First-principles data

ZrSi2-type hafnium disilicide | HSE (remark: not checked against measurements) | ballistic conductance per unit area across the (111) plane 0.376 ×10¹⁵ S/m² | ballistic conductance per area, mean over all planes 0.336 ×10¹⁵ S/m²
In4PdCa [Cmcm], geometry optimized at the r²SCAN level, axis convention a < c < b | HSE | ballistic conductance per unit area across the (111) plane 0.502 ×10¹⁵ S/m²
Ni2LuGe2 [I4/mmm] | HSE (remark: not checked against measurements) | ballistic conductance per unit area across the (001) plane 0.819 ×10¹⁵ S/m² | ballistic conductance per unit area across the (100) plane 0.647 ×10¹⁵ S/m² | ballistic conductance per unit area across the (110) plane 0.624 ×10¹⁵ S/m² | ballistic conductance per unit area across the (101) plane 0.691 ×10¹⁵ S/m² | ballistic conductance per unit area across the (111) plane 0.647 ×10¹⁵ S/m² | ballistic conductance per area, mean over all planes 0.716 ×10¹⁵ S/m²
InCu4Ca [F-43m] | r2SCAN with spin–orbit coupling (remark: not checked against measurements) | ballistic conductance per unit area across the (001) plane 0.599 ×10¹⁵ S/m² | ballistic conductance per unit area across the (110) plane 0.651 ×10¹⁵ S/m² | ballistic conductance per unit area across the (111) plane 0.644 ×10¹⁵ S/m² | ballistic conductance per area, mean over all planes 0.633 ×10¹⁵ S/m²
RuTaP [Pnma], structure optimized with r2SCAN, axes chosen so that c > a > b | r2SCAN with spin–orbit coupling | ballistic conductance per unit area across the (111) plane 0.190 ×10¹⁵ S/m²
Al3Pd5 [Pbam], relaxed using the r2SCAN functional, c the shortest axis and b the longest | HSE | ballistic conductance per unit area across the (001) plane 0.454 ×10¹⁵ S/m² | ballistic conductance per unit area across the (100) plane 0.406 ×10¹⁵ S/m² | ballistic conductance per unit area across the (010) plane 0.412 ×10¹⁵ S/m² | ballistic conductance per unit area across the (110) plane 0.403 ×10¹⁵ S/m² | ballistic conductance per unit area across the (101) plane 0.432 ×10¹⁵ S/m² | ballistic conductance per unit area across the (011) plane 0.457 ×10¹⁵ S/m²
NiHf2 [I4/mcm], r2SCAN lattice parameters and atomic positions | r²SCAN | ballistic conductance per unit area across the (001) plane 0.289 ×10¹⁵ S/m² | ballistic conductance per unit area across the (100) plane 0.244 ×10¹⁵ S/m² | ballistic conductance per unit area across the (110) plane 0.227 ×10¹⁵ S/m² | ballistic conductance per unit area across the (101) plane 0.275 ×10¹⁵ S/m² | ballistic conductance per unit area across the (111) plane 0.264 ×10¹⁵ S/m²
Sn4NiLu [Cmmm], geometry optimized at the r²SCAN level, axis convention a < c < b | HSE | ballistic conductance per unit area across the (001) plane 0.420 ×10¹⁵ S/m² | ballistic conductance per unit area across the (100) plane 0.488 ×10¹⁵ S/m² | ballistic conductance per unit area across the (010) plane 0.185 ×10¹⁵ S/m² | ballistic conductance per unit area across the (110) plane 0.485 ×10¹⁵ S/m² | ballistic conductance per unit area across the (101) plane 0.445 ×10¹⁵ S/m² | ballistic conductance per unit area across the (011) plane 0.417 ×10¹⁵ S/m²